Task: estimate the r2SCAN result for CaF2-type NiSi2.
Answer: density of states within about 0.4 eV of the Fermi level 0.277 states/eV per atom

Q: What does HSE06 give for a P dopant on a S site (PS) (next to 2 Cu and 2 Fe) in orthorhombic CuFe2S3 (space group Pnma) (1 of 12 replaced) (remark: doubtful: it relaxed to a cell whose proportions differ from the given one's by over 8%)?
A: The density of states within about 0.4 eV of the Fermi level is 0.263 states/eV per atom.

Q: What does OFR2 give for hexagonal GaIr3Y2 (space group P63/mmc)?
A: The density of states within about 0.4 eV of the Fermi level is 0.617 states/eV per atom.

Q: What does r2SCAN give for a neutral Sc vacancy (VSc) (site 3 of 3) in orthorhombic ordered ScSe0.8S0.2 (space group Immm) (supercell size: 30 atoms)?
A: The density of states within about 0.4 eV of the Fermi level is 0.557 states/eV per atom.

Q: What does HSE06 give for Al substituting for Sn in Ba3Rh4Sn4 (space group I-42m) (1 in 12)?
A: The density of states within about 0.4 eV of the Fermi level is 0.464 states/eV per atom.

Q: What does MVS give for Nb substituting for V in UV2O6 (space group P-31m) (16.7% Nb) (remark: doubtful)?
A: The density of states within about 0.4 eV of the Fermi level is 0.460 states/eV per atom and the spin polarisation near the Fermi level is 99.98 %.

Q: What does LDA give for a Ge dopant on a Si site (GeSi) (3-fold site) in monoclinic Hf3Ni2Si4 (space group C2/m) (1 of 12 replaced)?
A: The density of states within about 0.4 eV of the Fermi level is 0.385 states/eV per atom.

Q: What does mBEEF give for an I dopant on a S site (I_S) in tetragonal S4V5 (space group I4/m) (1 of 12 replaced)?
A: The density of states within about 0.4 eV of the Fermi level is 0.639 states/eV per atom.

Q: What does r2SCAN give for a Mn dopant on a Co site (MnCo) in tetragonal CaCoSb2 (space group P4/nmm) (1 of 8 replaced)?
A: The density of states within about 0.4 eV of the Fermi level is 0.489 states/eV per atom, the spin polarisation near the Fermi level is -5.88 %, the net spin moment of the cell is 13.73 μB and the largest spin moment on one atom is 3.970 μB.

Task: estimate the BEEF-vdW result for a neutral Be vacancy (VBe) (12-fold site) in rhombohedral Be17Ta2 (space group R-3m) (supercell size: 38 atoms).
Answer: density of states within about 0.4 eV of the Fermi level 0.193 states/eV per atom

Task: estimate the AM05 result for a neutral Nb-on-Ti antisite (site 1 of 3) in Ti3Ta2NbRu6 (space group P4mm) (24-atom cell).
Answer: density of states within about 0.4 eV of the Fermi level 1.144 states/eV per atom

Q: What does r2SCAN give for Sb substituting for Zr (6-fold site) in Zr3AlC2 MAX phase (space group P63/mmc) (1 in 18)?
A: The density of states within about 0.4 eV of the Fermi level is 0.327 states/eV per atom.